We ran HSEsol on the F_O–In_Hf center in m-hafnium oxide (global-minimum configuration found for each charge state) (remark: the supercell may bias an open shell's anisotropy; not checked against measurements) and found that its P_min (q = +1, EF at VBM), lowest principal value of the elastic dipole tensor Pij (P > 0 for expansion) is 1.3 eV, its elastic dipole P_mid (intermediate eigenvalue, positive for outward expansion of the crystal), charge +1, EF = VBM is 4.7 eV and its P1 in the +1 charge state for EF = Ev (elastic dipole principal values ordered P1 ≥ P2 ≥ P3, positive for dilatation of the crystal) is 5.6 eV. We ran DD-r2SCAN on the As_Si–Cᵢ center in 4H-silicon carbide [P6₃mc] (global-minimum configuration found for each charge state) (remark: the spin is unsure; the pair may not be bound; not checked against measurements) and found that its P_min (q = +1, EF at VBM), lowest principal value of the elastic dipole tensor Pij (P > 0 for expansion) is 14.0 eV, its elastic dipole P_mid (intermediate eigenvalue, positive for outward expansion of the crystal), charge +1, EF = VBM is 15.9 eV and its P1 in the +1 charge state for EF = Ev (elastic dipole principal values ordered P1 ≥ P2 ≥ P3, positive for dilatation of the crystal) is 36.7 eV.